GaGeSb (space group P-3m1); r2SCAN+rVV10; mean Bader basin volume (Ga) 20.9 Å³; mean Bader basin volume (Ge) 24.9 Å³; mean Bader basin volume (Sb) 34.2 Å³